interstitial carbon near the interfaces of SiO2 on the polar basal faces of 4H-SiC, 4.2 Å into the 4H-SiC from interface 1, the Si face, (0001), of 4H-SiC against SiO2, bonded to 1 C + 2 Si at charge +2, bonded to 1 C + 3 Si at charge -2 / DFT-HSE06 (remark: one site in one model) / net spin magnetic moment in charge state 0: 2 μ_B / distance from the C atom to its nearest bonded neighbour, C, charge state 0: 1.37 Å / IAO partial charge on C (charge state 0): -0.61 e / maximum Hirshfeld spin moment on a single atom (C), charge state 0: 0.55 μ_B